DFT results

| Crystal | Symmetry | System | Functional | Cell efficiency under the laser at 250 nm [%] | Open-circuit voltage under the laser at 250 nm [V] | Short-circuit current per watt under the laser at 250 nm [mA/W] | Fill factor under the laser at 250 nm [%] |
|---|---|---|---|---|---|---|---|
| ZnBa₃O₄ | Cmc2₁, orthorhombic | light: 250, lifetime: 1, gap: HSE06, bands: semilocal | a photovoltaic cell's simulation (drift-diffusion, with HSE06's gap and AMSET on r2SCAN's bands) | 59.0 | 3.58 | 200 | 82 |